Simulation summary

r2SCAN-D4//ωB97X-D3(BJ) run on dissociative attachment process e + Ti(GeH₃)Cl₃ → Cl + Ti(GeH₃)Cl₂⁻ in the gas phase (remark: not checked against measurements) finished: thermodynamic threshold energy at 0 K = 2.31 eV